rutile SnO2 [P4_2/mnm], fluorine substitutional on oxygen by r2SCAN with HSE06 band edges (remark: a further charge may be stable; this method missed its lab check) => highest thermodynamically stable charge state 1 e, lowest stable net charge 0.00 e
InAs, platinum substitutional on indium by r2SCAN+rVV10 with HSE06 band edges (remark: this method missed its lab check) => highest thermodynamically stable charge state 1 e, lowest stable net charge 0.00 e
tetragonal perovskite BaTiO3, chromium substitutional on titanium by r2SCAN with HSE06 band edges (remark: the perfect host is probably unstable at 0 K; a further charge may be stable; this method missed its lab check) => highest thermodynamically stable charge state 2 e, lowest stable net charge -1 e
HfZrO4 [P-1], Er on Zr's site, an ordered alloy by r2SCAN with HSE06 band edges (remark: this method missed its lab check) => highest thermodynamically stable charge state 1 e, lowest stable net charge -1 e
cubic SrTiO3, boron substitutional on titanium by HSE (remark: not checked against measurements) => highest thermodynamically stable charge state 3 e, lowest stable net charge -1 e
CuAu-I GaAlAs2, manganese substitutional on gallium, alloy with an ordered atomic arrangement by r2SCAN with HSE06 band edges (remark: a further charge may be stable; this method missed its lab check) => highest thermodynamically stable charge state 0.00 e, lowest stable net charge -1 e
MgAl2O4 spinel [Fd-3m], copper in an interstitial position by DD-RSH-CAM (remark: a lower state may be missing; a further charge may be stable; this method missed its lab check) => highest thermodynamically stable charge state 3 e, lowest stable net charge -1 e
zinc-blende CdS [F-43m], chlorine substitutional on sulfur by r2SCAN with HSE06 band edges (remark: this method missed its lab check) => highest thermodynamically stable charge state 1 e, lowest stable net charge 0.00 e
CdI2-type HfS2, silicon substitutional on hafnium by r2SCAN+rVV10 with HSE06 band edges (remark: a charge may not be stable; a further charge may be stable) => highest thermodynamically stable charge state 2 e, lowest stable net charge -2 e
beta-Si3N4 [P6_3/m], bismuth substitutional on silicon by HSE (remark: this method missed its lab check) => highest thermodynamically stable charge state 1 e, lowest stable net charge -3 e
2H-MoTe2, antimony substitutional on tellurium by r2SCAN+rVV10 with HSE06 band edges (remark: a further charge may be stable; this method missed its lab check) => highest thermodynamically stable charge state 0.00 e, lowest stable net charge -1 e
Si2ON2 [Cmc21], Cl on O's site by r2SCAN with HSE06 band edges (remark: the carriers may be the host's own; a further charge may be stable; this method missed its lab check) => highest thermodynamically stable charge state 1 e, lowest stable net charge -1 e
cadmoselite (CdSe), sodium in an interstitial position by DD-RSH-CAM (remark: a lower state may be missing; this method missed its lab check) => highest thermodynamically stable charge state 1 e, lowest stable net charge 0.00 e
Si2CN4 [Aea2], S on N's site, on the 8b site with 1 C neighbours at a mean 1.21 Å by HSE (remark: this method missed its lab check) => highest thermodynamically stable charge state 1 e, lowest stable net charge -1 e
AlN, silicon substitutional on aluminum by HSE (remark: this method missed its lab check) => highest thermodynamically stable charge state 1 e, lowest stable net charge 0.00 e
alpha-AlF3 [R-3c], carbon in an interstitial position by DD-RSH-CAM (remark: a lower state may be missing; the guest may have taken a host atom's site; a further charge may be stable; this method missed its lab check) => highest thermodynamically stable charge state 4 e
rutile TiO2 [P42/mnm], Er on Ti's site by HSE (remark: not checked against measurements) => highest thermodynamically stable charge state 1 e, lowest stable net charge -1 e
ferroelectric LiNbO3 [R3c], gallium substitutional on lithium by r2SCAN with HSE06 band edges (remark: a further charge may be stable) => highest thermodynamically stable charge state 2 e, lowest stable net charge 1 e
ZnTe, gallium substitutional on zinc by DD-RSH-CAM (remark: this method missed its lab check) => highest thermodynamically stable charge state 1 e, lowest stable net charge -1 e
GaAs, antimony substitutional on gallium by r2SCAN with HSE06 band edges => highest thermodynamically stable charge state 2 e, lowest stable net charge 0.00 e
ZnInGaO4 [R3m], scandium substitutional on zinc by HSE (remark: a further charge may be stable; this method missed its lab check) => highest thermodynamically stable charge state 1 e, lowest stable net charge 0.00 e
t-ZrO2, arsenic substitutional on zirconium by r2SCAN with HSE06 band edges (remark: this method missed its lab check) => highest thermodynamically stable charge state 1 e, lowest stable net charge -1 e
HfO2 [P4_2/nmc], bismuth substitutional on hafnium by DD-RSH-CAM (remark: this method missed its lab check) => highest thermodynamically stable charge state 1 e, lowest stable net charge -1 e
GeSi3 [P-4m2], Gd on Si's site, an ordered alloy, on the 2g site with 2 Si + 2 Ge neighbours at a mean 2.38 Å by HSE (remark: this method missed its lab check) => highest thermodynamically stable charge state 1 e, lowest stable net charge -1 e